Simulation summary

According to r2SCAN + Kubo-Greenwood on PBEsol geometries, randomly distributed Sc vacancies in ScAl (space group #221) (concentration 12% on the scandium sublattice, 6.1 per 100 sites overall, frozen ions, orientationally averaged) (remark: not checked against measurements) has a residual resistivity ρ0 of 98.8 μΩ-cm and a specific residual resistivity of the defects ρ0/c of 16 μΩ cm per % of sites.
According to ωB97M-V//ωB97X-D3(BJ), the unimolecular decomposition of SiHFCl(g) to SiFCl(g) and H(g) (remark: not checked against measurements) has a 0 K bond dissociation energy of 1.71 eV.
At the ωB97M-V//r2SCAN+rVV10 with a CCSD(T) cluster correction level, the etch step (*Ge)2(*SiH)SiH + HCl(g) → (*Ge)2SiHCl + *SiH2 (HCl breaking the Si-Si dimer bond; Ge in place of two of the site's Si neighbours) on Si(100)-(2×1), with one H on each dimer atom (1.18 nm² cell) (remark: r2SCAN+rVV10 missed its lab check on barriers) shows a barrier height measured from the adsorbed state of 1.58 eV, a ΔETS (relative to the separated reactants) of 1.43 eV, a transition-state energy relative to the final state, ETS − EFS of 2.38 eV and a highest overall barrier between any state and a later state on the energy profile of 1.58 eV.
At the CCSD(T)//ωB97X-D3(BJ) level, the gas-phase ion-pair formation e⁻ + c-C3F6O → C2F3O⁺ (SMILES F[C]1OC1(F)F) (rearranged) + CF3⁻ + e⁻ (parent molecule: hexafluoropropylene oxide) (remark: not checked against measurements) shows a 0 K thermochemical limit for the reaction of 10.34 eV.
At the HSE06 on r2SCAN geometries level, a Zn atom (neighbours O at 1.95, 1.95, 1.97 and 2.06 Å; H at 2.03 Å; nearest metal Zn at 2.92 Å; 2.03 Å from the defect) at interstitial H (charge 0; as H on metal; nearest metals Zn at 2.0 Å, Zn at 2.1 Å, Ga at 2.8 Å, Zn at 2.9 Å and Ga at 3.0 Å) in amorphous In-Ga-Zn oxide (In:Ga:Zn = 2:2:1) (remark: a learned potential made the glass; this form is never the stable one in HSE06) shows a s-channel spin population in the atom's projector augmented-wave sphere of -0.008 electrons, a p-electron spin moment of the atom within its PAW sphere of -0.004 electrons and an atomic d spin population ρd within the PAW radius of 0.023 electrons.
At the r2SCAN+rVV10 level, one O2 molecule on a suspended pristine bilayer of hexagonal SiO2 (in its well within the opening) shows an aperture widening (avg. in-plane shift of nearest atoms away from guest) of 0.01 Å, a largest sheet-atom displacement of 0.02 Å and a net spin moment of 2 Bohr magnetons.
According to rev-vdW-DF2, Pt substituting for one Ni atom at a depth of 4.2 Å in Al/Ni-terminated NiAl(110) has a height h of Pt above the top atoms of the bare surface of -4.13 Å, a shift of Pt from its lattice site of 0.03 Å, a d_min(Pt–Al) of 2.56 Å, a d_min(Pt–Ni) of 2.86 Å, a QTAIM charge of Pt of -2.73 e and a maximum atomic displacement d_max in the host of 0.12 Å.
At the optB88-vdW//rev-vdW-DF2 level, the reaction Ti(CH3CH(CH3)O)3(NH3)* → Ti(CH3CH(CH3)O)3(NH2)* + H* on N/Ti-terminated TiN(100) (remark: the same calculation in rev-vdW-DF2 missed its lab check) shows an activation barrier relative to the adsorbed reactant of 0.66 eV.
At the harmonic transition-state theory on rev-vdW-DF2 level, dissociation of adsorbed CH2NH2 into CH2NH* and H* on Si-terminated TaSi2(10-12) (remark: this method missed its lab check on barriers; the surface itself rearranges) shows a log10(k_rev/s⁻¹) at 300 °C, per site at unit coverages of 2.5.
At the rev-vdW-DF2 level, CHCCHCHC* dissociation into CCHCHC* and CH* on Co(0001) (remark: this method missed its lab check) shows an activation barrier relative to the adsorbed reactant of 1.11 eV.
According to r2SCAN+rVV10 on r2SCAN geometries, an Co atom dissolved interstitially in amorphous CaMgSi2O6 (net charge +2, Fermi energy at midgap, cell average over ground-state sites) (remark: not checked against measurements; a learned potential made the glass) has a heat of solution relative to bulk Co of 0.93 eV and a solution energy (atomic Co reference) of -3.97 eV.
At the HSE06 at r2SCAN's lattice level, O_i in zinc-blende gallium(III) arsenide (charge state 0, C1 symmetry) shows an O–As bond length at the defect (64-site supercell, single k-point) of 1.754 Å.
According to PBEsol + Boltzmann transport with a constant relaxation time, full-Heusler Ni2TiSn (cell and coordinates from the r²SCAN meta-GGA) (remark: the same calculation in r2SCAN missed its lab check on Hall coefficients for a constant mean free path; the lattice has imaginary phonons at 295 K in one or more functionals) has a low-field ordinary Hall constant at 295 K (positive if hole-like) of 1.75 ×10⁻¹⁰ m³/C.
At the PBEsol + defect scattering theory level, I on Cu's site in Cu (space group Fm-3m) shows a Δρ0/c in the dilute limit of 9.20 μΩ cm per at.%.
According to r2SCAN-D4/SMD//B3LYP-D4, the aqueous cleavage of the Ge-O bond of Ge(OH)3-OGeH3 (a cluster model of GeO2) by water (3 further explicit waters, in pure water, associative path) (remark: this method missed its lab check) has a Gibbs free energy barrier at 25 °C (largest rise from the reactants or any preceding minimum) of 48.2 kJ/mol and a log10 of the per-bond transition state theory rate in s⁻¹ at 25 °C in pure H2O of 4.3.
According to HSE06 ΔSCF on r2SCAN geometries, an O atom (of a hydroxyl; neighbours Zn at 1.91 Å (which has 4 O), Zn at 2.05 Å (5 O); H at 0.966 Å; 0.97 Å from the defect) at interstitial H (charge -1; as a hydroxyl; nearest metals Zn at 2.5 Å, Zn at 2.6 Å, Ga at 2.9 Å, In at 3.4 Å and Ga at 3.5 Å) in amorphous mixed oxide of indium, gallium and zinc in the atomic proportions 1:1:2 (remark: a learned potential made the glass; metals trap two of the electrons, and in HSE06 such forms are almost never as stable as charge +1; without the cell's charged background, about 0.2 eV higher per unit of positive charge) has an O 1s XPS binding energy shift vs. the mean over O atoms in the defect-free film of 1.37 eV.